Computed values

We ran r²SCAN on Fe5Co6Si in Immm and found that its total magnetic moment per atom is 2.11 μB per atom.

When FeNbO4 in C2/m is calculated with r²SCAN+U, the total magnetic moment per atom is 0.00 μB per atom.

We ran HSEsol on rhombohedral Ge3Te4 in R-3m, No. 166 and found that its total magnetic moment per atom is 0.00 μB per atom.

We ran r²SCAN+rVV10 on SnP2S6 in R3 and found that its total magnetic moment per atom is 0.00 μB per atom.

When trigonal Sc3Bi2Se in P-3m1, No. 164 is calculated with r²SCAN, the total magnetic moment per atom is 0.00 μB per atom.

When monoclinic RbNa2CrO4 in P21/m, No. 11 is calculated with r²SCAN+U (remark: the magnetic order is undecided), the total magnetic moment per atom is 0.12 μB per atom.

We ran r²SCAN+rVV10 on Cu2Te3 in C2/m and found that its total magnetic moment per atom is 0.00 μB per atom.

When rhombohedral Hf8C3N2 in R-3m, No. 166 is calculated with r²SCAN, the total magnetic moment per atom is 0.00 μB per atom.

We ran r²SCAN on tetragonal TlBrF in P4/mbm, No. 127 and found that its total magnetic moment per atom is 0.00 μB per atom.

We ran r²SCAN on cubic MnNi7 in Fm-3m, No. 225 and found that its total magnetic moment per atom is 1.07 μB per atom.

When tetragonal TiCoPt2 in P4/mmm, No. 123 is calculated with r²SCAN, the total magnetic moment per atom is 0.00 μB per atom.

We ran r²SCAN on cubic Hf3AlC4 in Pm-3m, No. 221 and found that its total magnetic moment per atom is 0.00 μB per atom.

When monoclinic Ni5O6 in C2/m, No. 12 is calculated with r²SCAN, the total magnetic moment per atom is 0.00 μB per atom.

When cubic Gd3AlO in Pm-3m, No. 221 is calculated with r²SCAN+rVV10, the total magnetic moment per atom is 0.00 μB per atom.

We ran r²SCAN on orthorhombic Sc2HfN3 in Immm, No. 71 and found that its total magnetic moment per atom is 0.00 μB per atom.

We ran r²SCAN+rVV10 on monoclinic HgIn2Te2 in P21/m, No. 11 and found that its total magnetic moment per atom is 0.00 μB per atom.

We ran r²SCAN on tetragonal Mn6RuRh in P4/mmm, No. 123 and found that its total magnetic moment per atom is 1.04 μB per atom.

We ran HSE on delafossite AuAlO2 in R-3m, No. 166 and found that its total magnetic moment per atom is 0.00 μB per atom.

We ran r²SCAN on tetragonal Ti2SnO6 in P42/mnm, No. 136 and found that its total magnetic moment per atom is 0.00 μB per atom.

When orthorhombic V2MoO8 in Cmm2, No. 35 is calculated with r²SCAN+rVV10, the total magnetic moment per atom is 0.00 μB per atom.

We ran r²SCAN+rVV10 on orthorhombic CsHg3Bi in Cmcm, No. 63 and found that its total magnetic moment per atom is 0.00 μB per atom.

When D022 TiAl3 is calculated with r²SCAN, the total magnetic moment per atom is 0.00 μB per atom.

We ran r²SCAN on orthorhombic La4Ga6O15 in Ima2, No. 46 and found that its total magnetic moment per atom is 0.00 μB per atom.

We ran r²SCAN on wurtsalt ZnZrN2 and found that its total magnetic moment per atom is 0.00 μB per atom.